Simulation summary

Calculations on AlInN2 (P4/mmm) with GW (G0W0@PBE) yield a computed smallest direct gap of 3.420 eV. In experiments on Al0.5In0.5N (alloy, wurtzite, P63mc), the optical gap is 2.56 eV (film, sputtered on sapphire, degenerate n-type 10^20-10^21 cm-3, Burstein-Moss shifted).
Calculations on Mg3Zn3S5Se (P3m1) with DFT-r2SCAN yield a computed band gap of 2.40 eV.
With PW91, we obtain for MnMg2In (Fm-3m) a net moment of 0.95 μB/atom.
Calculations on Ga5N2As3 (Imm2) with PET-MAD-S 1.6 (machine-learned potential) yield an energy of formation of -0.28 eV/atom.
Calculations on Ba2TiSnO6 (P4/mmm) (under biaxial strain of -1% in the (110) plane) with MACE-MPA-0 (machine-learned potential) yield an energy relative to the unstrained cell of 2.487 meV/atom and a mean in-plane stress, positive in tension of -2.944 GPa.
Calculations on In5Ga2NAs6 (R3m) with GFN1-xTB (tight binding) yield a volume of 24.2 Å³/atom.
With r2SCAN+rVV10, we obtain for SnSi2C3 (P3m1) a density of states within about 0.2 eV of the Fermi level of 0.144 states/eV per atom.
Calculations on ZrTaSi2 (R-3m) with PET-MAD-S 1.6 (machine-learned potential) yield an energy of formation of -0.44 eV/atom.